Calculated properties

HSE06 gives O interstitial near the amorphous HfO₂/amorphous SiO₂ interface (d = 5.3 Å from interface 1 into a-HfO₂, bonding: 2 O (q = +2), 3 Hf (q = -2)) (remark: one site in one model; a metastable level; this method missed its lab check) a (+2/+1) charge transition level above the VBM of amorphous HfO₂ of 1.45 eV, a (+2/+1) charge transition level below the CBM of amorphous HfO₂ of 4.10 eV, a (+2/+1) charge transition level above the VBM of amorphous SiO₂ of 2.19 eV and a (+2/+1) charge transition level below the CBM of amorphous SiO₂ of 5.28 eV.

HISS gives H interstitial near the amorphous HfO₂/amorphous Al₂O₃ interface (depth of 1.0 Å in amorphous Al₂O₃ from interface 1, 1 O neighbor(s) in charge state +1, 1 Al and 1 Hf neighbor(s) in charge state -1) (remark: one site in one model; the same calculation in HSE06 missed its lab check) a (+1/-1) charge transition level above the VBM of amorphous HfO₂ of 4.33 eV.